DFT results

crystal; symmetry; method; result
Ba3Pd2ThO9; P-3m1; HSE06; "calculated least direct gap 1.82 eV; calculated band gap with spin-orbit coupling 1.78 eV; calculated least direct gap with spin-orbit coupling 1.78 eV"
Mg14FeVO16; Pmmm; r2SCAN+U; electron effective mass 8.10 m_e
Ca2Ni3GaGe4; P-4m2; r2SCAN; "width of hyperbolic range 0.00 eV; mean interband ε2 from 800 to 2500 nm 30"
Pd2AgAu3In3; P-62m; r2SCAN; "field gradient Vzz (In) -5.13 ×10²¹ V/m²; field gradient's asymmetry (In) 0.62; quadrupole coupling size (In) 95.7 MHz; highest NQR line (In) 15.4 MHz"
Tl2YP2S7; C2/c; r2SCAN+rVV10; electron effective mass 0.99 m_e
Rb2VBr4Cl2; I4/mmm; r2SCAN+U+rVV10 shifted to the HSE06 gap; "refractive index at 589 nm (across c) 2.24; refractive index at 589 nm (along c) 2.57"
La2IrPdP2; P-6m2; r2SCAN; "electrons per atom (filled shells, La 5d) 2.0; band centre from the Fermi level (filled shells, La 5d) -2.82 eV; electrons per atom (filled shells, La 4f) 0.2; band centre from the Fermi level (filled shells, La 4f) -1.84 eV; electrons per atom (filled shells, Ir 5d) 8.1; band centre from the Fermi level (filled shells, Ir 5d) -2.59 eV"
Y3PdPt8; R3m; r2SCAN; volume 18 Å³/atom
Gd3Au7Sn3; P63/m; r2SCAN; bulk modulus 93 GPa
Hf2FeCo3; R-3m; r2SCAN; "site moments (Hf) -0.33 μB; site moments (Fe) 2.57 μB; site moments (Co) 1.41 μB"
Fe3V2W(PO4)6; R3; r2SCAN+U; "bulk over shear modulus 2.29; longitudinal sound speed 7.65 km/s; transverse sound speed 4.02 km/s; mean sound speed 4.50 km/s; Debye temperature 580 K; minimum lattice thermal conductivity 1.6 W/(m K)"
Fr2NaCoH6; P-3m1; r2SCAN; "field gradient Vzz (Fr) 23.9 ×10²¹ V/m²; field gradient's asymmetry (Fr) 0.00; field gradient Vzz (Na) -3.74 ×10²¹ V/m²; field gradient's asymmetry (Na) 0.00; quadrupole coupling size (Na) 9.40 MHz; highest NQR line (Na) 4.70 MHz"
Cs4RbPu3O12; I4/mmm; r2SCAN+U; "mean Bader charge (Cs) 0.86 e; mean Bader charge (Rb) 0.88 e; mean Bader charge (Pu) 2.68 e; mean Bader charge (O) -1.03 e"
SrMgCu; C2/m; r2SCAN; formation energy -0.1 eV/atom
Sc2CoPtC; P4/mmm; r2SCAN; "site moments (Co) 1.31 μB; site moments (Pt) 0.14 μB; site moments (C) 0.04 μB"
Sc5IrAu4; P4/mmm; r2SCAN; resistivity times mean free path along worst axis 14.2 ×10⁻¹⁶ Ω m²
BaCu2P2S6; P-1; r2SCAN; electron effective mass 0.85 m_e
Y8P4Se3; C2/m; r2SCAN; "interband ε2 (0.5 eV) 36; interband ε2 (0.75 eV) 19; interband ε2 (1 eV) 17; interband ε2 (1.25 eV) 12; interband ε2 (1.5 eV) 7.5; interband ε2 (2 eV) 3.5"
Ca4RhPt; C2/c; r2SCAN; "unscreened plasma energy of free electrons 2.74 eV; least unscreened plasma energy over polarisations 2.24 eV; lowest plasmon 9.78 eV; plasmonic quality −ε1/ε2 at 633 nm 0.36; sunlight absorbed by an opaque piece 45 %; daylight through a 10 nm film 40 %"
Gd2O2Te; I4/mmm; r2SCAN; "electrons per atom (filled shells, Te 5s) 1.7; band centre from the valence band top (filled shells, Te 5s) -10.42 eV; electrons per atom (filled shells, Te 5p) 4.7; band centre from the valence band top (filled shells, Te 5p) -1.87 eV"
Y4TiSi2O9F6; Cmcm; r2SCAN; "elastic constant (C11) 275 GPa; elastic constant (C12) 70.7 GPa; elastic constant (C13) 76.6 GPa; elastic constant (C22) 238 GPa; elastic constant (C23) 81.7 GPa; elastic constant (C33) 270 GPa"
MnIrCuGa; F-43m; r2SCAN; "electrons per atom (filled shells, Mn 3d) 5.6; band centre from the Fermi level (filled shells, Mn 3d) -3.05 eV; electrons per atom (filled shells, Ir 5d) 8.2; band centre from the Fermi level (filled shells, Ir 5d) -3.15 eV; electrons per atom (filled shells, Cu 3d) 9.7; band centre from the Fermi level (filled shells, Cu 3d) -3.40 eV"
MoO2(OH)2·H2O; Pc; r2SCAN+rVV10; electron effective mass 1.40 m_e
Sr5Pb3; I4/mcm; r2SCAN; "interband ε2 (0.5 eV) 5.3; interband ε2 (0.75 eV) 8.4; interband ε2 (1 eV) 9.1; interband ε2 (1.25 eV) 10; interband ε2 (1.5 eV) 11; interband ε2 (2 eV) 26"